orthorhombic NaGaH4 (Cmcm, No. 63) | r2SCANh | average energy required to remove all H2: 0.33 eV per molecule | total releasable H2 content by weight: 4.17 %